Calculated properties

Na3LiZn2S4 in Imm2 by PBEsol => mean electron mass 0.23 m_e